| crystal | space group | method | remark | energy of formation [eV per atom] |
|---|---|---|---|---|
| Cu₅AgP | P4/mmm, No. 123 | revTPSS | doubtful: it includes the strain energy of another functional's geometry | 0.06 |
| Mn₂CoPtNi₂ | P4mm, No. 99 | PET-OMat-S (machine-learned potential) | - | -0.05 |